Relaxed structures from a DFT study of interstitial O at the Si core of the Lomer edge dislocation in SiC (F-43m)

They can include metastable forms and reference structures, such as a clean host or a free molecule. Learned potentials proposed many of the starting structures, and made any amorphous part.

The defect in the dipole's cell (C280OSi280), relaxed in r2SCAN:
561
Lattice="15.3561 -15.482 -1.5404 15.3562 15.482 1.5401 0 0 12.3218" pbc="T T T"
Si 15.308 -13.82 0
C 13.912 -12.651 0
C 16.963 -12.725 0
Si 15.746 -9.396 0.001
Si 18.826 -9.444 0.001
Si 12.736 -9.316 0.001
Si 9.728 -9.203 0
C 20.432 -8.358 0
C 14.276 -8.263 0.001
C 17.313 -8.305 0.001
C 8.187 -8.189 0
C 11.269 -8.202 0.001
Si 6.65 -5.151 -0.003
Si 9.725 -5.151 -0.003
Si 12.741 -5.071 0.001
Si 15.739 -4.992 0.001
Si 18.826 -4.952 0.001
Si 21.968 -4.885 0
Si 25.119 -4.885 0
C 8.187 -4.156 -0.011
C 5.171 -4.057 0.002
C 11.203 -4.057 0.002
C 14.174 -3.91 0.002
C 17.223 -3.863 0.001
C 20.344 -3.794 0
C 26.743 -3.794 0
C 23.544 -3.697 0
Si 7.035 -1.037 -0.002
Si 9.34 -1.037 -0.002
Si 4.162 -0.682 0
Si 12.213 -0.682 0
Si 1.112 -0.586 0
Si 15.263 -0.586 0
Si 18.363 -0.517 0
Si 28.724 -0.517 0
Si 21.554 -0.365 0
Si 25.533 -0.365 0
C 15.061 -14.906 1.54
Si 14.07 -11.562 1.54
Si 17.119 -11.633 1.54
C 18.757 -10.563 1.54
C 15.662 -10.489 1.54
C 12.675 -10.371 1.541
Si 8.187 -7.176 1.54
Si 11.271 -7.18 1.539
Si 14.288 -7.195 1.541
Si 17.327 -7.194 1.541
Si 20.436 -7.209 1.54
Si 23.543 -7.215 1.54
C 6.642 -6.166 1.538
C 9.733 -6.166 1.538
C 12.779 -6.116 1.541
C 15.791 -6.084 1.541
C 18.87 -6.078 1.541
C 21.989 -6.041 1.54
Si 8.187 -3.166 1.539
Si 5.247 -3.013 1.542
Si 11.128 -3.013 1.542
Si 14.048 -2.823 1.541
Si 17.103 -2.761 1.54
Si 20.261 -2.669 1.54
Si 26.827 -2.669 1.54
Si 23.544 -2.54 1.54
C 6.768 -2.045 1.539
C 9.607 -2.045 1.539
C 3.922 -1.76 1.541
C 12.453 -1.76 1.541
C 15.472 -1.672 1.541
C 18.565 -1.613 1.54
C 28.522 -1.613 1.54
C 21.774 -1.481 1.54
C 25.313 -1.482 1.54
Si 6.229 1.434 1.538
Si 10.145 1.434 1.538
Si 3.041 1.597 1.54
Si 13.334 1.596 1.54
Si 16.423 1.662 1.54
Si 19.442 1.759 1.54
Si 27.645 1.759 1.54
Si 22.255 2.087 1.54
Si 24.832 2.087 1.54
C 8.187 2.405 1.538
C 4.774 2.653 1.539
C 11.601 2.652 1.539
C 14.768 2.757 1.54
C 17.819 2.831 1.54
C 20.702 3.051 1.54
C 26.385 3.051 1.54
C 23.544 3.324 1.54
Si 6.621 5.939 1.54
Si 9.754 5.938 1.54
Si 12.905 6.037 1.541
Si 15.985 6.086 1.541
Si 18.995 6.166 1.541
Si 22.003 6.279 1.54
C 8.187 7.104 1.54
C 11.299 7.124 1.541
C 14.418 7.176 1.541
C 17.455 7.219 1.541
C 20.462 7.28 1.541
Si 18.99 10.411 1.542
Si 12.905 10.53 1.541
Si 15.992 10.49 1.542
C 14.508 11.619 1.541
C 17.557 11.572 1.543
Si 15.308 -13.82 3.081
C 13.912 -12.651 3.08
C 16.963 -12.725 3.081
Si 15.745 -9.396 3.08
Si 18.826 -9.445 3.08
Si 12.735 -9.315 3.08
Si 9.728 -9.202 3.08
C 20.432 -8.358 3.08
C 14.275 -8.263 3.08
C 17.313 -8.306 3.08
C 8.187 -8.187 3.08
C 11.268 -8.2 3.08
Si 6.649 -5.154 3.081
Si 9.726 -5.154 3.08
Si 12.737 -5.07 3.08
Si 15.736 -4.99 3.08
Si 18.824 -4.952 3.08
Si 21.968 -4.885 3.081
Si 25.119 -4.885 3.08
C 8.187 -4.169 3.08
C 5.175 -4.056 3.081
C 11.2 -4.056 3.08
C 14.169 -3.907 3.08
C 17.22 -3.862 3.08
C 20.343 -3.794 3.08
C 26.745 -3.794 3.08
C 23.544 -3.696 3.08
Si 7.036 -1.036 3.081
Si 9.339 -1.037 3.081
Si 4.171 -0.677 3.081
Si 12.204 -0.677 3.08
Si 1.118 -0.584 3.081
Si 15.256 -0.584 3.081
Si 18.36 -0.516 3.081
Si 28.727 -0.516 3.08
Si 21.553 -0.365 3.08
Si 25.534 -0.365 3.08
C 5.892 0.377 3.08
C 10.482 0.376 3.081
C 2.792 0.514 3.081
C 13.583 0.514 3.08
C 16.67 0.576 3.081
C 19.765 0.673 3.081
C 27.323 0.673 3.08
C 22.726 1.07 3.08
C 24.362 1.069 3.08
Si 8.187 3.571 3.081
Si 4.904 3.758 3.081
Si 11.471 3.757 3.081
Si 14.612 3.849 3.081
Si 17.661 3.92 3.081
Si 20.611 4.103 3.081
Si 26.477 4.103 3.081
Si 23.544 4.29 3.081
C 6.595 4.777 3.081
C 9.78 4.777 3.081
C 12.973 4.918 3.081
C 16.069 4.993 3.081
C 19.056 5.111 3.081
C 22.014 5.273 3.081
C 25.073 5.274 3.081
Si 11.295 8.273 3.081
Si 14.404 8.287 3.081
Si 17.443 8.287 3.081
Si 20.46 8.302 3.08
C 9.741 9.441 3.081
C 12.861 9.404 3.081
C 15.94 9.398 3.081
C 18.952 9.366 3.081
Si 14.628 12.721 3.081
Si 17.683 12.659 3.081
C 16.259 13.81 3.081
C 15.057 -14.907 4.621
Si 14.068 -11.562 4.62
Si 17.116 -11.631 4.62
C 18.754 -10.561 4.62
C 15.659 -10.487 4.62
C 12.674 -10.37 4.62
Si 8.187 -7.176 4.622
Si 11.271 -7.18 4.621
Si 14.288 -7.195 4.62
Si 17.327 -7.195 4.62
Si 20.436 -7.209 4.62
Si 23.543 -7.215 4.621
C 6.642 -6.166 4.623
C 9.733 -6.166 4.623
C 12.779 -6.116 4.62
C 15.791 -6.084 4.62
C 18.87 -6.078 4.62
C 21.989 -6.041 4.621
Si 8.187 -3.167 4.623
Si 5.247 -3.013 4.62
Si 11.128 -3.013 4.619
Si 14.048 -2.823 4.62
Si 17.103 -2.761 4.621
Si 20.261 -2.669 4.621
Si 26.827 -2.669 4.621
Si 23.544 -2.54 4.621
C 6.768 -2.045 4.622
C 9.607 -2.045 4.622
C 3.922 -1.76 4.62
C 12.453 -1.76 4.62
C 15.472 -1.672 4.62
C 18.565 -1.613 4.621
C 28.522 -1.613 4.62
C 21.774 -1.481 4.621
C 25.313 -1.482 4.621
Si 6.229 1.434 4.623
Si 10.145 1.434 4.623
Si 3.041 1.597 4.621
Si 13.334 1.596 4.621
Si 16.423 1.662 4.621
Si 19.442 1.759 4.621
Si 27.645 1.759 4.621
Si 22.255 2.087 4.621
Si 24.832 2.087 4.621
C 8.187 2.405 4.623
C 4.774 2.653 4.622
C 11.601 2.652 4.622
C 14.768 2.756 4.621
C 17.819 2.831 4.621
C 20.703 3.051 4.621
C 26.385 3.051 4.621
C 23.544 3.324 4.621
Si 6.621 5.939 4.622
Si 9.754 5.938 4.622
Si 12.905 6.037 4.62
Si 15.986 6.086 4.62
Si 18.996 6.167 4.62
Si 22.003 6.28 4.621
C 8.187 7.103 4.621
C 11.299 7.124 4.62
C 14.418 7.176 4.62
C 17.455 7.219 4.62
C 20.463 7.282 4.62
Si 18.993 10.412 4.621
Si 12.907 10.53 4.621
Si 15.995 10.492 4.621
C 14.511 11.62 4.621
C 17.562 11.575 4.621
Si 15.298 -13.821 6.161
C 16.95 -12.722 6.16
C 13.906 -12.649 6.16
Si 15.745 -9.396 6.16
Si 18.824 -9.444 6.16
Si 12.735 -9.316 6.161
Si 9.728 -9.203 6.161
C 20.431 -8.357 6.161
C 14.275 -8.262 6.16
C 17.312 -8.305 6.16
C 8.187 -8.189 6.161
C 11.269 -8.202 6.161
Si 6.65 -5.151 6.164
Si 9.725 -5.151 6.164
Si 12.741 -5.072 6.16
Si 15.739 -4.992 6.159
Si 18.826 -4.952 6.16
Si 21.968 -4.885 6.161
Si 25.119 -4.885 6.161
C 8.187 -4.157 6.173
C 5.171 -4.057 6.159
C 11.203 -4.057 6.159
C 14.174 -3.91 6.159
C 17.223 -3.864 6.16
C 20.344 -3.794 6.161
C 26.743 -3.794 6.161
C 23.544 -3.697 6.161
Si 7.034 -1.037 6.163
Si 9.34 -1.037 6.163
Si 4.162 -0.682 6.161
Si 12.213 -0.682 6.161
Si 1.112 -0.586 6.162
Si 15.263 -0.586 6.161
Si 18.363 -0.517 6.161
Si 28.724 -0.517 6.161
Si 21.554 -0.365 6.161
Si 25.533 -0.365 6.161
C 5.884 0.371 6.161
C 10.491 0.37 6.161
C 2.786 0.512 6.162
C 13.589 0.512 6.162
C 16.674 0.575 6.161
C 19.767 0.673 6.161
C 27.321 0.673 6.161
C 22.726 1.07 6.161
C 24.361 1.07 6.161
Si 8.187 3.57 6.168
Si 4.899 3.761 6.161
Si 11.475 3.76 6.161
Si 14.615 3.851 6.16
Si 17.663 3.92 6.16
Si 20.611 4.103 6.161
Si 26.476 4.103 6.16
Si 23.544 4.29 6.161
C 6.592 4.778 6.162
C 9.782 4.777 6.162
C 12.977 4.921 6.16
C 16.072 4.994 6.16
C 19.057 5.112 6.16
C 22.015 5.274 6.161
C 25.073 5.274 6.16
Si 11.295 8.273 6.161
Si 14.404 8.287 6.16
Si 17.443 8.287 6.16
Si 20.46 8.302 6.162
C 9.742 9.441 6.161
C 12.861 9.404 6.16
C 15.94 9.398 6.16
C 18.952 9.366 6.16
Si 14.628 12.721 6.161
Si 17.683 12.659 6.16
C 16.259 13.81 6.161
C 15.032 -14.908 7.701
Si 14.067 -11.562 7.701
Si 17.113 -11.631 7.701
C 18.751 -10.56 7.701
C 15.658 -10.487 7.701
C 12.673 -10.37 7.701
Si 8.187 -7.177 7.701
Si 11.273 -7.182 7.701
Si 14.289 -7.195 7.701
Si 17.327 -7.195 7.701
Si 20.436 -7.209 7.701
Si 23.543 -7.215 7.701
C 6.64 -6.17 7.701
C 9.735 -6.17 7.701
C 12.781 -6.117 7.7
C 15.792 -6.084 7.701
C 18.87 -6.078 7.701
C 21.989 -6.041 7.701
Si 8.187 -3.155 7.721
Si 5.23 -3.021 7.698
Si 11.144 -3.021 7.698
Si 14.061 -2.829 7.698
Si 17.11 -2.763 7.7
Si 20.263 -2.67 7.701
Si 26.824 -2.67 7.701
Si 23.544 -2.54 7.701
C 6.754 -2.044 7.711
C 9.621 -2.044 7.711
C 3.901 -1.767 7.699
C 12.474 -1.767 7.699
C 15.485 -1.675 7.701
C 18.571 -1.614 7.701
C 28.516 -1.614 7.701
C 21.777 -1.482 7.701
C 25.311 -1.482 7.701
Si 6.181 1.418 7.712
Si 10.194 1.418 7.712
Si 3.018 1.595 7.703
Si 13.357 1.595 7.703
Si 16.433 1.661 7.702
Si 19.446 1.759 7.701
Si 27.641 1.759 7.701
Si 22.256 2.087 7.701
Si 24.831 2.087 7.701
C 8.187 2.416 7.706
C 4.754 2.658 7.7
C 11.621 2.658 7.7
C 14.781 2.76 7.7
C 17.825 2.833 7.701
C 20.704 3.052 7.701
C 26.383 3.052 7.701
C 23.544 3.325 7.701
Si 6.619 5.939 7.702
Si 9.755 5.938 7.702
Si 12.906 6.038 7.701
Si 15.986 6.086 7.701
Si 18.996 6.166 7.701
Si 22.003 6.279 7.701
C 8.187 7.103 7.702
C 11.3 7.125 7.701
C 14.419 7.176 7.701
C 17.456 7.219 7.701
C 20.462 7.28 7.701
Si 18.99 10.41 7.7
Si 12.905 10.53 7.701
Si 15.992 10.49 7.7
C 14.508 11.618 7.7
C 17.557 11.572 7.699
Si 15.298 -13.821 9.241
C 16.95 -12.722 9.243
C 13.906 -12.649 9.242
Si 15.745 -9.396 9.242
Si 18.825 -9.444 9.242
Si 12.736 -9.316 9.242
Si 9.728 -9.203 9.242
C 20.431 -8.357 9.242
C 14.276 -8.262 9.242
C 17.312 -8.305 9.242
C 8.187 -8.189 9.242
C 11.269 -8.202 9.242
Si 6.646 -5.157 9.242
Si 9.729 -5.157 9.242
Si 12.743 -5.073 9.241
Si 15.74 -4.992 9.241
Si 18.827 -4.952 9.241
Si 21.968 -4.885 9.241
Si 25.119 -4.885 9.241
C 8.187 -4.175 9.242
C 5.169 -4.059 9.242
C 11.205 -4.059 9.241
C 14.176 -3.91 9.241
C 17.224 -3.864 9.241
C 20.345 -3.794 9.241
C 26.742 -3.794 9.241
C 23.544 -3.697 9.241
Si 6.812 -1.037 9.241
Si 9.563 -1.037 9.242
Si 4.076 -0.677 9.242
Si 12.299 -0.677 9.241
Si 1.082 -0.585 9.242
Si 15.293 -0.585 9.241
Si 18.374 -0.517 9.241
Si 28.714 -0.517 9.241
Si 21.557 -0.364 9.241
Si 25.531 -0.365 9.241
O 8.188 -0.196 9.242
C 5.703 0.364 9.242
C 10.672 0.364 9.242
C 2.717 0.513 9.242
C 13.658 0.513 9.241
C 16.699 0.574 9.241
C 19.776 0.673 9.241
C 27.312 0.673 9.241
C 22.727 1.071 9.241
C 24.36 1.071 9.241
Si 8.187 3.57 9.242
Si 4.896 3.761 9.241
Si 11.479 3.761 9.242
Si 14.618 3.851 9.241
Si 17.664 3.92 9.241
Si 20.612 4.103 9.241
Si 26.476 4.103 9.241
Si 23.544 4.29 9.241
C 6.59 4.779 9.241
C 9.785 4.778 9.241
C 12.98 4.921 9.241
C 16.073 4.995 9.241
C 19.058 5.112 9.241
C 22.015 5.274 9.241
C 25.073 5.274 9.241
Si 11.295 8.273 9.241
Si 14.404 8.287 9.241
Si 17.442 8.287 9.241
Si 20.458 8.3 9.241
C 9.741 9.441 9.241
C 12.861 9.404 9.241
C 15.939 9.398 9.241
C 18.95 9.365 9.241
Si 14.621 12.719 9.241
Si 17.669 12.653 9.239
C 16.246 13.807 9.241
C 15.057 -14.907 10.782
Si 14.069 -11.562 10.782
Si 17.116 -11.63 10.782
C 18.754 -10.561 10.783
C 15.659 -10.487 10.783
C 12.674 -10.37 10.782
Si 8.187 -7.177 10.782
Si 11.273 -7.182 10.782
Si 14.289 -7.195 10.782
Si 17.327 -7.195 10.782
Si 20.436 -7.209 10.782
Si 23.543 -7.215 10.781
C 6.64 -6.17 10.782
C 9.735 -6.17 10.782
C 12.781 -6.117 10.783
C 15.792 -6.084 10.782
C 18.87 -6.078 10.782
C 21.99 -6.041 10.782
Si 8.187 -3.155 10.762
Si 5.23 -3.021 10.785
Si 11.144 -3.021 10.785
Si 14.061 -2.828 10.785
Si 17.11 -2.763 10.782
Si 20.263 -2.669 10.782
Si 26.824 -2.67 10.782
Si 23.544 -2.54 10.782
C 6.754 -2.044 10.772
C 9.621 -2.044 10.772
C 3.901 -1.767 10.784
C 12.474 -1.767 10.784
C 15.485 -1.675 10.782
C 18.571 -1.614 10.782
C 28.516 -1.614 10.782
C 21.777 -1.482 10.782
C 25.311 -1.482 10.782
Si 6.181 1.418 10.771
Si 10.193 1.418 10.771
Si 3.018 1.595 10.78
Si 13.357 1.595 10.78
Si 16.433 1.661 10.781
Si 19.446 1.759 10.781
Si 27.641 1.759 10.781
Si 22.256 2.087 10.782
Si 24.831 2.087 10.781
C 8.187 2.416 10.777
C 4.754 2.658 10.782
C 11.621 2.658 10.783
C 14.781 2.76 10.783
C 17.825 2.833 10.782
C 20.704 3.052 10.782
C 26.383 3.052 10.782
C 23.544 3.325 10.782
Si 6.619 5.939 10.781
Si 9.755 5.939 10.781
Si 12.906 6.038 10.782
Si 15.986 6.086 10.782
Si 18.995 6.166 10.782
Si 22.003 6.279 10.782
C 8.187 7.104 10.781
C 11.3 7.125 10.782
C 14.418 7.177 10.782
C 17.455 7.22 10.782
C 20.462 7.28 10.782
Si 18.988 10.409 10.782
Si 12.904 10.529 10.782
Si 15.99 10.49 10.782
C 14.507 11.618 10.782
C 17.555 11.572 10.782
C 5.884 0.371 12.322
C 10.491 0.37 12.322
C 2.786 0.512 12.322
C 13.589 0.512 12.321
C 16.674 0.575 12.322
C 19.767 0.673 12.322
C 27.321 0.673 12.322
C 22.726 1.07 12.322
C 24.361 1.07 12.322
Si 8.187 3.57 12.315
Si 4.899 3.761 12.322
Si 11.475 3.76 12.322
Si 14.615 3.851 12.323
Si 17.662 3.92 12.322
Si 20.611 4.103 12.322
Si 26.476 4.103 12.322
Si 23.544 4.29 12.322
C 6.592 4.778 12.321
C 9.782 4.778 12.321
C 12.977 4.921 12.323
C 16.072 4.995 12.323
C 19.057 5.112 12.322
C 22.014 5.274 12.322
C 25.073 5.274 12.322
Si 11.295 8.273 12.322
Si 14.404 8.287 12.323
Si 17.442 8.287 12.323
Si 20.458 8.3 12.323
C 9.741 9.441 12.322
C 12.861 9.403 12.322
C 15.939 9.398 12.323
C 18.95 9.365 12.323
Si 14.621 12.719 12.323
Si 17.669 12.653 12.325
C 16.246 13.807 12.322
